the reaction SiHI2* → SiI2* + H* on Ni-terminated δ-Ni2Si(100) (axes b < a < c) by harmonic transition-state theory on RPBE//rev-vdW-DF2 -> log10(k<sub>f</sub>/s⁻¹) at 200 °C 10.6, log10(k<sub>f</sub>/s⁻¹) at 300 °C 11.1, log10(k<sub>f</sub>/s⁻¹) at 400 °C 11.4
the aqueous cleavage of the Ge-H bond of Ge(OH)3-H by F⁻, 3 further explicit waters, etchant at 1 mol/L, an alternative to the lowest path found, associative path by r2SCAN-D4/SMD//B3LYP-D4 (remark: this method missed its lab check; ωB97M-V's barriers for Ge and SiGe are far above those from measured etch rates) -> effective activation Gibbs energy at 25 °C (maximum rise above the lowest preceding minimum, reactants included) 129.3 kJ mol⁻¹